Calculated properties

Crystal	Case	Method	Remark	Portion of the band attributable to the stated motion [%]
amorphous SiO2 with 4.1 OH per nm²	band of the bend of OH bonded to Si (mixed with the motion of the slab's own bonds; Si-O stretch of OH bonded to Si; the 2nd highest in wavenumber of 3 such; one mode per cell) at the reacting site before the step O-H* + Si(nPr)(OMe)3 → O-Si(nPr)(OMe)2* + MeOH, 1.5 nm² cell	r2SCAN+rVV10	one small patch, and a learned potential made the glass; less sure, as it couples to atoms that were held	55
otherwise H-covered Si(110)	band of the bend of H bonded to two Si (one mode per cell) at the reacting site after the step SiH3* → SiH* + H2(g) (at two bonded surface atoms (Ge-SiH3 and Ge-H)), 1.3 nm² cell	r2SCAN+rVV10	the product may have lower forms	78
NH2/NH-terminated β-Si3N4(0001) (6.0 NH2 nm⁻², 6.0 NH nm⁻²)	band of the rock of CH3 bonded to N (the highest in wavenumber of 3 such; 3 modes per cell) at the reacting site after the step N-H* + Hf(NMe2)4 → N-Hf(NMe2)3* + HNMe2, 1.5 nm² supercell	r2SCAN+rVV10	the product may have lower forms	70
hydroxylated m-HfO2(-111) surface (OH coverage: 2.3 nm⁻² terminal, 2.3 nm⁻² bridging)	band of the skeletal bend at Si bonded to two C, N and O (the lower in wavenumber of 2 such; 2 modes per cell) at the reacting site after the step O-H* + SiMe2(NMe2)2 → O-SiMe2(NMe2)* + HNMe2, 1.3 nm² supercell	r2SCAN+rVV10	the product may have lower forms; less sure, as it couples to atoms that were held	38
hydroxylated α-Al2O3(0001) (15.3 bridging OH/nm²)	band of the bend of OH bonded to two Al (mixed with the Mo-O stretch of O bonded to Al and Mo; the 2nd highest in wavenumber of 5 such; one mode per cell) at the reacting site after the step O-H* + MoCl5 → O-MoCl4* + HCl, 1.4 nm² supercell	r2SCAN+rVV10	the product may have lower forms	63